Simulation summary

vdW-DF2 gives PH3 adsorbed on bare Ag(111) (coverage 0.87 per nm², intact) a shortest P-Ag bond length between adsorbate and surface of 2.77 angstrom.